{"compound": "bare RuO2(110)", "system": "ordered monolayer of the amine C8H19N (R-NH2 → RNH2*, R = octyl), 5.1 molecules per nm², 2 per cell", "method": "rev-vdW-DF2", "remark": "r2SCAN+rVV10's magnetism here may be an artefact; without spin, though the layer may be magnetic", "number of gauche bonds in the tails [per cell]": 1, "mean number of bonds to the surface [per molecule]": 1, "mean bond length from the molecule's N to the surface's Ru [Å]": 2.21}
{"compound": "adsorbate-free Cu(110) surface", "system": "ordered monolayer of the phosphonic acid C12H27O3P (R-PO(OH)2 → RPO3H* + ½ H2, R = dodecyl), 4.46 × 10¹⁴ molecules/cm², 2 per cell", "method": "rev-vdW-DF2", "number of gauche bonds in the tails [per cell]": 0, "mean number of bonds to the surface [per molecule]": 2.5, "mean bond length from the molecule's O to the surface's Cu [Å]": 2.02}
{"compound": "adsorbate-free Al(111) surface", "system": "ordered monolayer of the phosphonic acid C8H19O3P (R-PO(OH)2 → RPO3H* + ½ H2, R = octyl), 3.63 × 10¹⁴ molecules/cm², 1 per cell", "method": "rev-vdW-DF2", "number of gauche bonds in the tails [per cell]": 0, "mean number of bonds to the surface [per molecule]": 2, "mean bond length from the molecule's O to the surface's Al [Å]": 1.95}
{"compound": "adsorbate-free Ta(110) surface", "system": "ordered monolayer of the amine C4H11N (R-NH2 → RNH2*, R = butyl), 4.35 × 10¹⁴ molecules/cm², 1 per cell", "method": "rev-vdW-DF2", "number of gauche bonds in the tails [per cell]": 0, "mean number of bonds to the surface [per molecule]": 1, "bond length from the molecule's N to the surface's Ta [Å]": 2.33}
{"compound": "bare RuAl(110)", "system": "ordered monolayer of the alcohol C10H5F17O (R-OH → RO* + ½ H2, R = 1H,1H,2H,2H-perfluorodecyl), 2.66 molecules per nm², 1 per cell", "method": "rev-vdW-DF2", "remark": "r2SCAN+rVV10's magnetism here may be an artefact", "number of gauche bonds in the tails [per cell]": 0, "mean number of bonds to the surface [per molecule]": 3, "mean bond length from the molecule's O to the surface's Al [Å]": 1.98, "bond length from the molecule's O to the surface's Ru [Å]": 2.31}
{"compound": "bare rutile SnO2(110)", "system": "ordered monolayer of the carboxylic acid C9H18O2 (R-COOH → RCOO* + H*, R = octyl, H* on a surface anion), 4.66 molecules per nm², 2 per cell", "method": "rev-vdW-DF2", "remark": "sensitive to the slab's thickness; not every molecule is bonded to the surface; protons moved, so the layer isn't quite the equation's product", "number of gauche bonds in the tails [per cell]": 0, "mean number of bonds to the surface [per molecule]": 1, "mean bond length from the molecule's O to the surface's Sn [Å]": 2.17}
{"compound": "adsorbate-free Nb(110) surface", "system": "ordered monolayer of the thiol C12H26S (R-SH → RS* + ½ H2, R = dodecyl), 5.21 × 10¹⁴ molecules/cm², 2 per cell", "method": "rev-vdW-DF2", "number of gauche bonds in the tails [per cell]": 0, "mean number of bonds to the surface [per molecule]": 4, "mean bond length from the molecule's S to the surface's Nb [Å]": 2.65}
{"compound": "bare Cu2O(111) surface", "system": "ordered monolayer of the carboxylic acid C12H25NO2 (R-COOH → RCOO* + H*, R = 11-aminoundecyl, H* on a surface anion), 3.23 × 10¹⁴ molecules/cm², 1 per cell", "method": "rev-vdW-DF2", "remark": "a non-stoichiometric surface may be more stable; protons moved, so the layer isn't quite the equation's product; includes a rearrangement of the surface", "number of gauche bonds in the tails [per cell]": 0, "mean number of bonds to the surface [per molecule]": 1, "bond length from the molecule's O to the surface's Cu [Å]": 1.87}
{"compound": "adsorbate-free Ag(111) surface", "system": "ordered monolayer of the carboxylic acid C7H5F9O2 (R-COOH → RCOO* + ½ H2, R = 1H,1H,2H,2H-perfluorohexyl), 3.47 × 10¹⁴ molecules/cm², 1 per cell", "method": "rev-vdW-DF2", "number of gauche bonds in the tails [per cell]": 0, "mean number of bonds to the surface [per molecule]": 3, "mean bond length from the molecule's O to the surface's Ag [Å]": 2.37}
{"compound": "adsorbate-free monoclinic ZrO2(-111) surface", "system": "ordered monolayer of the thiol C11H24OS (R-SH → RS* + H*, R = 11-hydroxyundecyl, H* on a surface anion), 4.51 × 10¹⁴ molecules/cm², 2 per cell", "method": "rev-vdW-DF2", "remark": "protons moved, so the layer isn't quite the equation's product", "number of gauche bonds in the tails [per cell]": 0, "mean number of bonds to the surface [per molecule]": 1, "mean bond length from the molecule's S to the surface's Zr [Å]": 2.78}
{"compound": "bare NiAl(110) surface", "system": "ordered monolayer of the alkyne C14H26 (R-C≡CH → RCC* + ½ H2, R = dodecyl), 4.33 × 10¹⁴ molecules/cm², 1 per cell", "method": "rev-vdW-DF2", "number of gauche bonds in the tails [per cell]": 0, "mean number of bonds to the surface [per molecule]": 6, "mean bond length from the molecule's C to the surface's Al [Å]": 2.05, "mean bond length from the molecule's C to the surface's Ni [Å]": 2.10}
{"compound": "bare Pt(111)", "system": "ordered monolayer of the carboxylic acid C9H18O2 (R-COOH → RCOO* + ½ H2, R = octyl), 5 molecules per nm², 1 per cell", "method": "rev-vdW-DF2", "number of gauche bonds in the tails [per cell]": 0, "mean number of bonds to the surface [per molecule]": 2, "mean bond length from the molecule's O to the surface's Pt [Å]": 2.12}
{"compound": "adsorbate-free monoclinic HfO2(001) surface", "system": "ordered monolayer of the sulfonic acid C10H5F17O3S (R-SO3H → RSO3* + H*, R = 1H,1H,2H,2H-perfluorodecyl, H* on a surface anion), 1.9 × 10¹⁴ molecules/cm², 1 per cell", "method": "rev-vdW-DF2", "remark": "includes a rearrangement of the surface", "number of gauche bonds in the tails [per cell]": 0, "mean number of bonds to the surface [per molecule]": 2, "mean bond length from the molecule's O to the surface's Hf [Å]": 2.21}
{"compound": "adsorbate-free Co(0001) surface", "system": "ordered monolayer of the thiol C6H5F9S (R-SH → RS* + ½ H2, R = 1H,1H,2H,2H-perfluorohexyl), 2.72 × 10¹⁴ molecules/cm², 1 per cell", "method": "rev-vdW-DF2", "number of gauche bonds in the tails [per cell]": 0, "mean number of bonds to the surface [per molecule]": 3, "mean bond length from the molecule's S to the surface's Co [Å]": 2.21}
{"compound": "adsorbate-free Rh(111) surface", "system": "ordered monolayer of the carboxylic acid C12H24O3 (R-COOH → RCOO* + ½ H2, R = 11-hydroxyundecyl), 4.02 × 10¹⁴ molecules/cm², 1 per cell", "method": "rev-vdW-DF2", "number of gauche bonds in the tails [per cell]": 0, "mean number of bonds to the surface [per molecule]": 2, "mean bond length from the molecule's O to the surface's Rh [Å]": 2.08}
{"compound": "bare β-Ga2O3(010)", "system": "ordered monolayer of the phosphonic acid C8H19O3P (R-PO(OH)2 → RPO3H* + H*, R = octyl, H* on a surface anion), 1.46 × 10¹⁴ molecules/cm², 1 per cell", "method": "rev-vdW-DF2", "remark": "protons moved, so the layer isn't quite the equation's product", "number of gauche bonds in the tails [per cell]": 0, "mean number of bonds to the surface [per molecule]": 2, "mean bond length from the molecule's O to the surface's Ga [Å]": 1.85}